Simulation summary

- CaLa₂Se₄ (I4̄2d): PBEsol reciprocal of the direction-averaged inverse hole effective mass 0.687 m0, modulus of rigidity (Hill average) 35.18 GPa, Young's modulus (Voigt–Reuss–Hill average) 89.12 GPa, C11 126.6 GPa, C12 29.33 GPa